DFT results

gaseous ZrCpBr, name: bromo(cyclopentadienyl)zirconium / B2GP-PLYP-D3(BJ)//ωB97X-D3(BJ) (remark: not checked against measurements; a ground state's spin is unsure) / adiabatic electron affinity EA_ad 0.77 eV / anion VDE 0.81 eV
gaseous SiCl2(NH2)2, name: diaminodichlorosilane / ωB97M-V//ωB97X-D3(BJ) (remark: not checked against measurements; the ion is at best metastable) / adiabatic electron affinity EA_ad -0.21 eV / anion VDE 2.05 eV
gaseous Ir(O2CH)2, name: bis(formato)iridium / PBE0-D3(BJ)//ωB97X-D3(BJ) (remark: not checked against measurements; a ground state's spin is unsure) / adiabatic electron affinity EA_ad 1.42 eV / anion VDE 1.57 eV
gaseous BH(NEt2), name: (diethylamido)hydridoboron / ωB97M-V//ωB97X-D3(BJ) (remark: not checked against measurements; the ion is at best metastable) / adiabatic electron affinity EA_ad -0.01 eV / anion VDE 0.25 eV
gaseous Zr(OEt)4, name: tetraethoxozirconium / B2GP-PLYP-D3(BJ)//ωB97X-D3(BJ) (remark: not checked against measurements; the ion is at best metastable) / adiabatic electron affinity EA_ad -0.57 eV / anion VDE 0.92 eV
gaseous CH3SiCl2SiCl2 / ωB97M-V//ωB97X-D3(BJ) (remark: not checked against measurements) / adiabatic electron affinity EA_ad 2.97 eV
gaseous HfCpF3, name: (cyclopentadienyl)trifluorohafnium / PBE0-D3(BJ)//ωB97X-D3(BJ) (remark: not checked against measurements; the ion is at best metastable; a dipole-bound anion wouldn't show in this basis) / adiabatic electron affinity EA_ad -0.11 eV
gaseous AlMe(PH3), name: methyl(phosphine)aluminium / PBE0-D3(BJ)//ωB97X-D3(BJ) (remark: not checked against measurements; more diffuse functions might bind the anion more; the ion is at best metastable) / adiabatic electron affinity EA_ad 0.27 eV / anion VDE 0.43 eV
gaseous RuF2(NH2), name: amidodifluororuthenium / CCSD(T)//ωB97X-D3(BJ) (remark: not checked against measurements; a ground state's spin is unsure) / adiabatic electron affinity EA_ad 2.09 eV
gaseous TeCl, name: tellurium monochloride / B2GP-PLYP-D3(BJ)//ωB97X-D3(BJ) / adiabatic electron affinity EA_ad 2.27 eV
gaseous SnCl2(OSiH3), name: dichloro(siloxo)tin / ωB97M-V//ωB97X-D3(BJ) (remark: not checked against measurements) / adiabatic electron affinity EA_ad 4.08 eV
gaseous Hf(CF3)(OMe)3, name: trimethoxo(trifluoromethyl)hafnium / ωB97M-V//ωB97X-D3(BJ) (remark: not checked against measurements; the ion is at best metastable; a dipole-bound anion wouldn't show in this basis) / adiabatic electron affinity EA_ad -0.01 eV
gaseous SF6, name: sulfur hexafluoride / ωB97M-V//ωB97X-D3(BJ) (remark: unsure, as CCSD(T) disagrees; may be wrong, to judge by measurements) / adiabatic electron affinity EA_ad 1.45 eV
gaseous CF3Cl, name: chlorotrifluoromethane / ωB97M-V//ωB97X-D3(BJ) (remark: not checked against measurements) / adiabatic EA (large bond elongation in the anion) 0.36 eV / vertical detachment energy of the anion (strongly elongated geometry) 3.21 eV
gaseous ZrCpMe2, name: (cyclopentadienyl)dimethylzirconium / CCSD(T)//ωB97X-D3(BJ) (remark: not checked against measurements; a ground state's spin is unsure) / adiabatic electron affinity EA_ad 0.48 eV / anion VDE 0.53 eV
gaseous CoBr, name: cobalt monobromide / PBE0-D3(BJ)//ωB97X-D3(BJ) (remark: not checked against measurements; a ground state's spin is unsure) / adiabatic electron affinity EA_ad 1.48 eV / anion VDE 1.62 eV
gaseous SeOF4, name: tetrafluorooxoselenium / ωB97M-V//ωB97X-D3(BJ) / adiabatic electron affinity EA_ad 3.79 eV
gaseous GaH2(NHMe), name: dihydrido(methylamido)gallium / PBE0-D3(BJ)//ωB97X-D3(BJ) (remark: not checked against measurements; the ion is at best metastable) / adiabatic electron affinity EA_ad -0.07 eV / anion VDE 0.66 eV
gaseous ZnH(SiMe3), name: hydrido(trimethylsilyl)zinc / ωB97M-V//ωB97X-D3(BJ) (remark: not checked against measurements; the ion is at best metastable) / adiabatic electron affinity EA_ad -0.17 eV / anion VDE 0.33 eV
gaseous ZnPh2, name: diphenylzinc / PBE0-D3(BJ)//ωB97X-D3(BJ) (remark: not checked against measurements; the ion is at best metastable) / adiabatic electron affinity EA_ad 0.01 eV / anion VDE 0.97 eV
gaseous GeCl(OiPr), name: chloro(isopropoxo)germanium / ωB97M-V//ωB97X-D3(BJ) (remark: not checked against measurements) / adiabatic electron affinity EA_ad 0.79 eV
gaseous Ir(O2CH), name: (formato)iridium / B2GP-PLYP-D3(BJ)//ωB97X-D3(BJ) (remark: not checked against measurements; a ground state's spin is unsure; spin-contaminated) / adiabatic electron affinity EA_ad (anion undergoes rearrangement) 2.01 eV / vertical detachment energy of the isomerized anion 2.34 eV
gaseous RhCp(cod), name: (1,5-cyclooctadiene)(cyclopentadienyl)rhodium / B2GP-PLYP-D3(BJ)//ωB97X-D3(BJ) (remark: not checked against measurements; the ion is at best metastable) / adiabatic electron affinity EA_ad -0.37 eV / anion VDE 0.22 eV
gaseous ZnEt(NEtMe), name: ethyl(ethylmethylamido)zinc / B2GP-PLYP-D3(BJ)//ωB97X-D3(BJ) (remark: not checked against measurements; the ion is at best metastable) / adiabatic electron affinity EA_ad -0.37 eV / anion VDE 0.35 eV